## Ge (germanium), B at a substitutional site adjacent to S at a substitutional site, net spin 0 μB at charge +1 and 1 μB at charge 0
HISS results
remark: such values missed their lab check
emission width at 0 K (hole capture at charge 0): 0.13 eV

## monoclinic zirconia, Ir-for-Zr substitution, net spin 0 μB at charge -1 and 1 μB at charge -2
DFT-HSE06 results
remark: a lower electronic state was found; one charge is never the lowest (negative U); one vibration describes it poorly; the host also self-traps holes; such values missed their lab check
emission width at 0 K (hole capture at charge -2): 0.38 eV

## cubic diamond (carbon), O at a substitutional site adjacent to a C vacancy, net spin 1 μB at charge +1 and 2 μB at charge 0
DFT-HSE06 results
remark: may be a broken-symmetry spin state; such values missed their lab check
emission width at 0 K (electron capture at charge +1): 0.21 eV
emission width at 0 K (hole capture at charge 0): 0.24 eV

## monoclinic gallium oxide, Ca-for-Ga substitution adjacent to an O monovacancy, on the O site with 3 Ga neighbours at a mean 1.91 Å and the Ga site with 6 O neighbours at a mean 2.00 Å, net spin 1 μB at charge 0 and 0 μB at charge -1, in a metastable form at charge -1
DFT-r2SCAN results
remark: one charge is never the lowest (negative U); the host also self-traps holes; such values missed their lab check
emission width at 0 K (hole capture at charge -1): 0.50 eV